First-principles data

[rev-vdW-DF2] H-transfer step from adsorbed C₂H₅ to the Mo(110) surface, C₂H₅* → C₂H₄* + H*: C-H distance in the transition state (breaking bond) = 1.54 Å, magnitude of the transition state's imaginary frequency (rigid slab) = 961 cm-1, net Bader charge on the adsorbate in the transition state = -0.67 e, zero-point correction to the forward barrier = -0.13 eV
[rev-vdW-DF2] side-chain bond scission in cyclo[C(CH(CH₂)₂)CCHC(CH₃)(O)CCH]* to form cyclo[C(CH(CH)(CH₂))CCHC(CH₃)(O)CCH]* and H* on Ru(10-15): C-H distance in the transition state (breaking bond) = 1.61 Å, magnitude of the transition state's imaginary frequency (rigid slab) = 876 cm-1, net Bader charge on the adsorbate in the transition state = -1.73 e, zero-point correction to the forward barrier = -0.10 eV
[rev-vdW-DF2] reaction Ru(chd)(CO)3* → Ru(cyclo[CH2CHCHCHCHCH])(CO)3* + H* on Al-terminated RuAl(100), chd: 1,3-cyclohexadiene (remark: the barrier may be too low, as DFT didn't follow the whole path): C-H distance in the transition state (breaking bond) = 1.65 Å, magnitude of the transition state's imaginary frequency (rigid slab) = 836 cm-1, net Bader charge on the adsorbate in the transition state = -1.74 e, zero-point correction to the forward barrier = -0.19 eV
[rev-vdW-DF2] reaction Ir(CH2CHCHCH2)(Cp)* + O* → Ir(cyclo[CCHCHCHCH])(CH2CHCHCH2)* + OH* on Ir(111) (remark: a lower path, on which other bonds change too, may exist): C-H distance in the transition state (breaking bond) = 1.33 Å, H-O distance in the transition state (forming bond) = 1.40 Å, magnitude of the transition state's imaginary frequency (rigid slab) = 1067 cm-1, net Bader charge on the adsorbate in the transition state = -0.41 e, zero-point correction to the forward barrier = -0.10 eV
[rev-vdW-DF2] dissociation of adsorbed cyclo[CH₂CH₂CH₂CH₂CH₂CH₂CH₂CH] into cyclo[CH₂CH₂CH₂CH₂CH₂CH₂CHCH]* and H* on Al/Ir-terminated IrAl(110): C-H distance in the transition state (breaking bond) = 1.54 Å, magnitude of the transition state's imaginary frequency (rigid slab) = 725 cm-1, net Bader charge on the adsorbate in the transition state = -0.15 e, zero-point correction to the forward barrier = -0.10 eV
[rev-vdW-DF2] CH₄* → CH₃* + H* on Si-terminated HfSi(210) (b < c < a): C-H distance in the transition state (breaking bond) = 1.72 Å, magnitude of the transition state's imaginary frequency (rigid slab) = 581 cm-1, net Bader charge on the adsorbate in the transition state = -0.73 e, zero-point correction to the forward barrier = -0.17 eV
[rev-vdW-DF2] CH₃CHCH₂* dissociation to CH₂CHCH₂* + H* on the CoAl(110) surface exposing both Al and Co: C-H distance in the transition state (breaking bond) = 1.46 Å, magnitude of the transition state's imaginary frequency (rigid slab) = 843 cm-1, net Bader charge on the adsorbate in the transition state = -0.53 e, zero-point correction to the forward barrier = -0.11 eV
[rev-vdW-DF2] the reaction cyclo[CCH2CHCHCHCHCHCH]* → cyclo[CCHCHCHCHCHCHCH]* + H* on Al-terminated θ-CuAl2(001): C-H distance in the transition state (breaking bond) = 1.65 Å, magnitude of the transition state's imaginary frequency (rigid slab) = 633 cm-1, net Bader charge on the adsorbate in the transition state = -2.38 e, zero-point correction to the forward barrier = -0.18 eV
[rev-vdW-DF2] breakup of surface-bound CH₃CH₂CH into surface-bound CH₃CH₂C and H fragments on (021)-oriented, Si-terminated C49 TiSi₂ (crystal axes chosen so that a < c < b): C-H distance in the transition state (breaking bond) = 1.63 Å, magnitude of the transition state's imaginary frequency (rigid slab) = 889 cm-1, net Bader charge on the adsorbate in the transition state = -1.49 e, zero-point correction to the forward barrier = -0.14 eV
[rev-vdW-DF2] H-transfer step from adsorbed CH₃C(CH₂)(CH₃)NH₂ to the Cu(111) surface, CH₃C(CH₂)(CH₃)NH₂* → CH₃C(CH)(CH₃)NH₂* + H*: C-H distance in the transition state (breaking bond) = 1.83 Å, magnitude of the transition state's imaginary frequency (rigid slab) = 811 cm-1, net Bader charge on the adsorbate in the transition state = -0.36 e, zero-point correction to the forward barrier = -0.16 eV
[rev-vdW-DF2] scission of CH₃CH₂CH₂* into CH₃CHCH₂* and H* on the (011) face of PtSi terminated by Si (axes b < a < c): C-H distance in the transition state (breaking bond) = 1.91 Å, magnitude of the transition state's imaginary frequency (rigid slab) = 538 cm-1, net Bader charge on the adsorbate in the transition state = -0.74 e, zero-point correction to the forward barrier = -0.19 eV
[rev-vdW-DF2] elementary step cyclo[CH₂CH₂CHCHCH₂CHCHCH]* → cyclo[CCH₂CH₂CHCHCH₂CHCH]* + H* on the Rh(211) surface: C-H distance in the transition state (breaking bond) = 1.56 Å, magnitude of the transition state's imaginary frequency (rigid slab) = 739 cm-1, net Bader charge on the adsorbate in the transition state = -0.21 e, zero-point correction to the forward barrier = -0.16 eV
[rev-vdW-DF2] the reaction CH3CH* → CH3C* + H* on Al/Ni-terminated NiAl(110): C-H distance in the transition state (breaking bond) = 1.58 Å, magnitude of the transition state's imaginary frequency (rigid slab) = 735 cm-1, net Bader charge on the adsorbate in the transition state = -1.15 e, zero-point correction to the forward barrier = -0.12 eV
[rev-vdW-DF2] CH₃C(CH₂)N* dissociation to CH₂C(CH₂)N* + H* on the NiSi(111) surface exposing both Ni and Si: C-H distance in the transition state (breaking bond) = 1.78 Å, magnitude of the transition state's imaginary frequency (rigid slab) = 343 cm-1, net Bader charge on the adsorbate in the transition state = -1.91 e, zero-point correction to the forward barrier = -0.17 eV
[rev-vdW-DF2] reaction Ni(Me-amd)2* → Ni(CH3NC(CH3)NCH2)(Me-amd)* + H* on Ni-terminated δ-Ni2Si(100) (axes b < a < c), Me-amd: N,N'-dimethylacetamidinate: C-H distance in the transition state (breaking bond) = 1.74 Å, magnitude of the transition state's imaginary frequency (rigid slab) = 701 cm-1, net Bader charge on the adsorbate in the transition state = -0.70 e, zero-point correction to the forward barrier = -0.14 eV
[rev-vdW-DF2] the reaction CH2NC(CH3)NC* → CHNC(CH3)NC* + H* on Co(0001): C-H distance in the transition state (breaking bond) = 1.59 Å, magnitude of the transition state's imaginary frequency (rigid slab) = 844 cm-1, net Bader charge on the adsorbate in the transition state = -1.05 e, zero-point correction to the forward barrier = -0.13 eV
[rev-vdW-DF2] CHOH* -> COH* + H* on γ-TiAl(110) with Al termination: C-H distance in the transition state (breaking bond) = 1.54 Å, magnitude of the transition state's imaginary frequency (rigid slab) = 935 cm-1, net Bader charge on the adsorbate in the transition state = -2.12 e, zero-point correction to the forward barrier = -0.12 eV
[rev-vdW-DF2] CH₂NH* dissociation to CHNH* + H* on the Al₃Sc(111) surface exposing both Al and Sc: C-H distance in the transition state (breaking bond) = 1.64 Å, magnitude of the transition state's imaginary frequency (rigid slab) = 849 cm-1, net Bader charge on the adsorbate in the transition state = -1.79 e, zero-point correction to the forward barrier = -0.13 eV
[rev-vdW-DF2] H-transfer step from adsorbed WO(C₂H₅)Cl₃ to the W(110) surface, WO(C₂H₅)Cl₃* → WO(C₂H₄)Cl₃* + H*: C-H distance in the transition state (breaking bond) = 1.57 Å, magnitude of the transition state's imaginary frequency (rigid slab) = 1003 cm-1, net Bader charge on the adsorbate in the transition state = -2.22 e, zero-point correction to the forward barrier = -0.09 eV
[rev-vdW-DF2] CH₃CHCH₂_ads → CH₃CHCH_ads + H_ads on silicon-terminated TaSi₂(10-12): C-H distance in the transition state (breaking bond) = 1.79 Å, magnitude of the transition state's imaginary frequency (rigid slab) = 846 cm-1, net Bader charge on the adsorbate in the transition state = -1.55 e, zero-point correction to the forward barrier = -0.15 eV
[rev-vdW-DF2] reaction Ti(CH3CH(CH3)O)* → Ti(CH3C(CH3)O)* + H* on N/Ti-terminated TiN(100) (remark: the barrier may be too low, as DFT didn't follow the whole path): C-H distance in the transition state (breaking bond) = 1.55 Å, magnitude of the transition state's imaginary frequency (rigid slab) = 925 cm-1, net Bader charge on the adsorbate in the transition state = 0.08 e, zero-point correction to the forward barrier = -0.17 eV
[rev-vdW-DF2] reaction cyclo[C(CH3)CH2CH2CH2CH2]* → cyclo[C(CH3)CH2CH2CH2CH]* + H* on Si-terminated ZrSi2(021) (axes c < a < b): C-H distance in the transition state (breaking bond) = 1.85 Å, magnitude of the transition state's imaginary frequency (rigid slab) = 619 cm-1, net Bader charge on the adsorbate in the transition state = -1.25 e, zero-point correction to the forward barrier = -0.21 eV